DFT results

[ωB97M-V//ωB97X-D3(BJ)] dissociation of gaseous V(OH)₂⁻ into V(OH)⁻ and OH (remark: not checked against measurements; a ground state's spin is unsure; spin-contaminated): dissociation energy (T = 0 K) = 4.67 eV
[ωB97M-V//ωB97X-D3(BJ)] ClF₄ + F⁺ dissociation channel of isolated ClF₅⁺ (remark: not checked against measurements): dissociation energy (T = 0 K) = 6.60 eV
[ωB97M-V//ωB97X-D3(BJ)] reaction BeBr₂⁺(g) → BeBr⁺(g) + Br(g) (remark: not checked against measurements): dissociation energy (T = 0 K) = 2.16 eV
[ωB97M-V//ωB97X-D3(BJ)] gas-phase dissociation InMe2(SMe)⁻ → InMe2 + SMe⁻ (remark: not checked against measurements): dissociation energy (T = 0 K) = 1.88 eV
[ωB97M-V//ωB97X-D3(BJ)] gas-phase dissociation SnF4(OMe2)⁺ (in loosely held pieces) → SnF3(OMe2)⁺ + F (remark: not checked against measurements): dissociation energy (T = 0 K) = 2.08 eV
[ωB97M-V//ωB97X-D3(BJ)] gas-phase dissociation YCl3(NCMe)⁻ → YCl2(NCMe) + Cl⁻, NCMe: acetonitrile (remark: not checked against measurements): dissociation energy (T = 0 K) = 2.95 eV
[ωB97M-V//ωB97X-D3(BJ)] gas-phase dissociation SiCl3(OSiMe3)⁻ → SiCl2(OSiMe3)⁻ + Cl (remark: not checked against measurements): dissociation energy (T = 0 K) = 2.57 eV
[ωB97M-V//ωB97X-D3(BJ)] gas-phase dissociation InMe(NMe3)⁺ → In(NMe3)⁺ + CH3 (remark: not checked against measurements): dissociation energy (T = 0 K) = 0.67 eV
[ωB97M-V//ωB97X-D3(BJ)] gas-phase dissociation 4-NCC6H4NH2⁻ → C7H4N⁻ (SMILES N#Cc1cc[c]cc1) + NH2, parent molecule: 4-aminobenzonitrile (remark: not checked against measurements; more diffuse functions might bind the anion more; the ion is at best metastable; a dipole-bound anion wouldn't show in this basis): dissociation energy (T = 0 K) = 2.53 eV
[ωB97M-V//ωB97X-D3(BJ)] gas-phase dissociation of the weakly bound complex C₂H₅Cl⁻ into CH₂ClCH₂ and H⁻, parent molecule: chloroethane (remark: not checked against measurements): dissociation energy (T = 0 K) = 3.70 eV
[ωB97M-V//ωB97X-D3(BJ)] reaction ZnCl₂(OH₂)⁺(g) → ZnCl(OH₂)⁺(g) + Cl(g) (remark: not checked against measurements): dissociation energy (T = 0 K) = 0.89 eV
[ωB97M-V//ωB97X-D3(BJ)] loss of SH⁺ from gaseous Si(SH)₄⁺ to leave neutral Si(SH)₃ (remark: not checked against measurements): dissociation energy (T = 0 K) = 5.06 eV